Simulation summary

SrCo2Fe(PO4)3 (Imma) by HSE06 hybrid DFT → calculated minimum direct band gap 2.66 eV
NaSmSiO4 (Pnma) by HSE06 hybrid DFT (remark: 4f levels left out) → calculated minimum direct band gap 6.00 eV
Pb2HgCl4 (C2/m) by r2SCAN+rVV10 → calculated minimum direct band gap 2.03 eV, calculated band gap with SOC 1.72 eV
Sb2O3 (C2/m) by HSE06 hybrid DFT → calculated minimum direct band gap 4.01 eV, calculated band gap with SOC 3.86 eV, calculated SOC-corrected minimum direct gap 3.98 eV; vs observed: Sb2O3 (orthorhombic, Pccn): optical gap 3.3 eV; Sb2O3 (senarmontite, Fd-3m): band gap 4.2 eV
K2RuO2F4 (C2/m) by HSE06 hybrid DFT → calculated minimum direct band gap 3.16 eV, calculated band gap with SOC 3.13 eV
LiCdCoF6 (C2/c) by HSE06 hybrid DFT → calculated minimum direct band gap 3.94 eV
C14H14BrNO3 (P-1) by HSE06 hybrid DFT → calculated minimum direct band gap 3.43 eV, calculated band gap with SOC 3.38 eV
Rb2Hg3Br8 (C2/m) by r2SCAN+rVV10 → calculated minimum direct band gap 2.90 eV, calculated band gap with SOC 2.70 eV
Sr3H5Br (Cmcm) by HSE06 hybrid DFT → calculated minimum direct band gap 3.60 eV, calculated band gap with SOC 3.37 eV
GePoO4 (I41/amd) by r2SCAN meta-GGA → calculated minimum direct band gap 4.02 eV, calculated band gap with SOC 2.84 eV
Bi2GeSe4 (R3m) by HSE06 hybrid DFT → calculated minimum direct band gap 0.46 eV, calculated band gap with SOC 0.00 eV
Ba2Cu3O4Cl2 (I4/mmm) by HSE06 hybrid DFT → calculated minimum direct band gap 3.21 eV
GdAuS2 (R-3m) by HSE06 hybrid DFT → calculated minimum direct band gap 2.91 eV, calculated band gap with SOC 2.58 eV
ZnMnS2 (P3m1) by HSE06 hybrid DFT → calculated minimum direct band gap 3.32 eV
KCuPuSe3 (Cmcm) by HSE06 hybrid DFT → calculated minimum direct band gap 1.15 eV
K4VS4 (P42/nmc) by HSE06 hybrid DFT → calculated minimum direct band gap 2.03 eV
Mg2Ti4O9 (P-3c1) by r2SCAN+U → calculated minimum direct band gap 0.46 eV
La2Th2S7 (Imm2) by r2SCAN meta-GGA → calculated minimum direct band gap 1.26 eV, calculated band gap with SOC 0.97 eV
Rb3K3CrCl8 (C2/m) by HSE06 hybrid DFT → calculated minimum direct band gap 3.42 eV
Ba2BiAlS5 (Pnma) by HSE06 hybrid DFT → calculated minimum direct band gap 3.40 eV, calculated band gap with SOC 2.91 eV, calculated SOC-corrected minimum direct gap 2.99 eV
PaGeMoO6 (P-31c) by HSE06 hybrid DFT → calculated minimum direct band gap 3.11 eV
Cs4TiS4 (P42/nmc) by r2SCAN+rVV10 → calculated minimum direct band gap 2.91 eV
CsIn3Cl8 (P-3m1) by r2SCAN+rVV10 → calculated minimum direct band gap 3.13 eV
NaLa(SO4)2 (P-1) by HSE06 hybrid DFT → calculated minimum direct band gap 7.51 eV, calculated band gap with SOC 7.45 eV